DFT results

[DFT (r2SCAN)] Y8RhSe7 [Cmmm], (401) surface: surface energy = 0.66 J/m2
[r2SCAN+U] nickel pyrovanadate(010) surface [P21/c]: surface energy = 0.72 J/m2
[DFT (r2SCAN)] tetragonal strontium molybdate(112) surface: surface energy = 0.60 J/m2
[r2SCAN+rVV10] SSeSi(100) surface [P21/c]: surface energy = 0.11 J/m2
[r2SCAN+D4] Bi2CdZnO4Cl2 [Pm], (100) surface: surface energy = 0.38 J/m2
[DFT (r2SCAN)] AsHf4Ir2Pd2SbSn2(11-1) surface [C2] (remark: may be polar): surface energy = 1.81 J/m2
[DFT (r2SCAN)] Bi4CsGaTa13(001) surface [P4mm]: surface energy = 0.22 J/m2
[DFT (r2SCAN)] Ru5Si [P-62m], (0001) surface: surface energy = 2.15 J/m2
[DFT (r2SCAN)] O4TaV(100) surface [I-4m2] (remark: may be polar): surface energy = 1.13 J/m2
[DFT (r2SCAN)] TiAg2Au [P4/nmm], (103) surface: surface energy = 1.32 J/m2
[DFT (r2SCAN)] F6Na2Rh(10-10) surface [P-31m]: surface energy = 0.32 J/m2
[r2SCAN+rVV10] HfO4Th(010) surface [P2/c]: surface energy = 1.36 J/m2
[r2SCAN+rVV10] AlAsSe6Si3(0001) surface [R3m] (remark: may be polar): surface energy = 0.35 J/m2
[DFT (r2SCAN)] Ba2CdF2S2(112) surface [P42/nmc] (remark: may be polar): surface energy = 0.70 J/m2
[DFT (r2SCAN)] LiMoO2(011) surface [P-1] (remark: may be polar): surface energy = 1.88 J/m2
[DFT-PBEsol] YPt4Zn [F-43m], (331) surface: surface energy = 1.72 J/m2
[r2SCAN+U+rVV10] T-phase bismuth ferrite(100) surface: surface energy = 1.21 J/m2
[DFT (r2SCAN)] Co3AlSi5 [C2/c], (310) surface, no spin: surface energy = 1.65 J/m2
[DFT (r2SCAN)] Co2HfTa3(110) surface [Fmm2], spin-unpolarized: surface energy = 2.77 J/m2
[DFT (r2SCAN)] La2O3 [C2/m], (40-3) surface: surface energy = 0.66 J/m2
[DFT-PBEsol] AsPRuSi(011) surface [Pnma]: surface energy = 1.42 J/m2
[r2SCAN+rVV10] CaHgCdF6 [P-6], (10-10) surface: surface energy = 0.71 J/m2
[DFT (r2SCAN)] BaInPdPtTl(201) surface [P4/nmm]: surface energy = 0.71 J/m2
[DFT (r2SCAN)] L12 Pt3V(111) surface: surface energy = 1.67 J/m2
[r2SCAN+rVV10] Al2AsScTe3(11-23) surface [P3m1] (remark: perhaps lowered by a distortion): surface energy = 0.68 J/m2
[DFT (r2SCAN)] B4Co2V3(170) surface [Immm]: surface energy = 2.97 J/m2
[DFT (r2SCAN)] BaGe3O9Zr(20-21) surface [P-6c2] (remark: may be polar): surface energy = 1.23 J/m2
[DFT (r2SCAN)] Sc4Zr2Cu8Be12Zn3 [I4/mmm], (001) surface: surface energy = 1.83 J/m2
[DFT (r2SCAN)] Mo3Sb2O12 [Pbcn], (010) surface: surface energy = 0.20 J/m2
[r2SCAN+rVV10] ZrBr2 [P-1], (001) surface: surface energy = 0.21 J/m2
[DFT (r2SCAN)] AlNY3(110) surface [Pm-3m]: surface energy = 1.47 J/m2
[DFT (r2SCAN)] ThGa3 [P63/mmc], (10-10) surface: surface energy = 1.19 J/m2